Calculated properties

Crystal  Space group  Case  Functional  Height above the unrelaxed step edge [Å]  Offset from the unrelaxed step edge towards the lower terrace [Å]  Shortest C-Co distance [Å]
Co  Fm-3m, No. 225  atomic carbon adsorbed on the (111) surface, (1×1) (332) vicinal, B step (close-packed, triangular microfacet), w = 11.3 Å, step-site C with 1 + 2 + 2 Co neighbours (foot + terrace + edge), C spacing along the step 7.3 Å  PBEsol  -0.68  1.67  1.84